Computed values

When Ag on Sn's site in rutile SnO2 [P42/mnm] (charge -1, spin 1, about D2h symmetry, nucleus: Sn with 6 O at 2.02 to 2.08 Å, 3.72 Å from the atom with the most spin, mean of 4 alike) is calculated with r²SCAN on HSE06 geometries (remark: the isotropic part lacks core polarization), the isotropic ¹¹⁹Sn hyperfine coupling constant A_iso is -28.7 MHz and the ¹¹⁹Sn dipolar hyperfine coupling T (A∥ = a_iso + 2T) is -2.78 MHz.